| Formula | Symmetry | System | Functional | Remark | Result | experiment |
|---|---|---|---|---|---|---|
| CuTa2O6 | P-1 | (001) surface, 5.9 Å film | r2SCAN+D3(BJ)-ATM | not the ground state | EA 3.61 eV | - |
| Ca2PdAl3 (10-10) | No. 194 | 9.7-Å-thick slab | vdW-DF3-opt2 | doubtful: it includes the strain energy of another functional's geometry | surface energy per unit area 1.00 J/m2 | - |
| LaCoN3 (100) | No. 2 | 12.1-Å-thick slab | r2SCAN | - | ionization potential (IP) 2.84 eV | - |
| CrPd3Au2 | No. 10 | Co(Pd) (next to 6 Au, 2 Cr and 4 Pd), substitution level 1/12 | HSE06 | - | mean density of states in a window of roughly ±0.4 eV centred on E_F 0.322 states/eV per atom; spin polarization P close to the Fermi level -4.72 %; net μ_spin per cell 2.902 μ_B; largest atomic spin magnetic moment 3.904 μ_B | - |
| TaPd2Cu | P4/mmm | - | r2SCAN | - | lattice parameter along the a axis 2.850 Å; c lattice constant 7.256 Å; density ρ 12.88 g/cm^3; nearest-neighbor distance averaged over all atoms 2.674 Å; mean Pd–neighbor distance (12 nearest neighbors) 2.759 Å | - |
| TaNbMoAl9 | No. 42 | Ge(Al) (next to 8 Al, 2 Nb and 2 Ta), substitution level 1/27 | PBEsol | - | mean density of states in a window of roughly ±0.4 eV centred on E_F 0.381 states/eV per atom | - |
| WMoS3Se | No. 187 | vanadium dopant on a W site (site 2 of 2), substitution level 1/6 | r2SCAN+D3(BJ) | doubtful | net μ_spin per cell 0.203 μ_B; largest atomic spin magnetic moment 0.144 μ_B | - |
| HfTaSi | - | (100) slab, ca. 11 Å thick, in the ordered crystal's own setting, outermost Ta sites occupied by Nb | HSE06 | - | calculated band gap E_g 0.00 eV | - |
| AgCuF6 | No. 148 | - | PBEsol | - | lowest q = 0 optical phonon frequency ν_opt (minus sign if imaginary) 86.34 cm⁻¹ | - |
| CaSn2Te3 | Immm | - | HSE06 | - | volume per atom 32.5 A^3/atom | - |
| Pb7S3Se4 | No. 12 | - | PET-OMAD-S (machine-learned potential) | - | bulk modulus B_0 49 GPa | - |
| Au3InSb2 | No. 139 | - | PBEsol | - | ΔE_f -0.08 eV atom⁻¹ | - |
| SrCu2B2O6 | I4/mcm | Al substituting for B, 1 in 8 | PBEsol | not the ground state | largest atomic spin magnetic moment 0.616 μ_B | - |
| HgS | No. 31 | - | PBEsol | - | lowest photon energy hν with α ≥ 10 μm⁻¹ 1.707 eV; R at 589 nm 37.99 %; refractive index n (λ = 589 nm) 3.808; refractive index n (λ = 193 nm) 1.628; absorption index k at 193 nm 1.714 | HgS (red, hexagonal, P3121): refractive index = 2.85 (at 589 nm, lower of two listed values) |
| ordered In0.6Al0.4N | No. 119 | neutral V(Al), 50-site supercell, all Δμ = 0 relative to the elemental phases | LDA | doubtful: it includes the strain energy of another functional's geometry | E_form 9.18 eV | - |
| Pd2InO4 | No. 15 | Sn(In), substitution level 1/4 | r2SCAN | - | mean density of states in a window of roughly ±0.4 eV centred on E_F 0.187 states/eV per atom | - |
| ordered In1.5Al0.5O3 (11-20) | No. 187 | 3.4-Å-thick slab | PBEsol | - | ionization potential (IP) 6.64 eV | - |
| HfNbSn2S8 | P3m1 | Te substituting for S (site 7 of 8), 1 in 24 | r2SCAN | doubtful: it includes the strain energy of another functional's geometry | ΔE_sub 1.00 eV | - |
| CoPt2O6 | - | (10-10) slab, ca. 13 Å thick, in the ordered crystal's own setting, outermost O sites occupied by Se | BEEF-vdW | - | workfunction 5.64 eV | - |
| ZnO (11-20) | No. 160 | 4.8-Å-thick slab | HSE06 | - | surface energy per unit area 1.05 J/m2 | - |
| CdHg2Zn2S5 (11-20) | No. 160 | 6.0-Å-thick slab | PBEsol | - | ionization potential (IP) 5.90 eV | - |
| MgNi2Si2 | - | (100) film, about 11 Å thick (on the ordered crystal's own axes) | r2SCAN | - | mean density of states in a window of roughly ±0.2 eV centred on E_F 0.430 states/eV per atom | - |
| Ga2Te5 | No. 87 | - | r2SCAN | - | volume per atom 32.8 A^3/atom | - |
| MnNiCu2 | I4/mmm | (100) surface, 3.5 Å film | HSE06 | - | magnetic moment 1.37 Bohr magnetons per atom | - |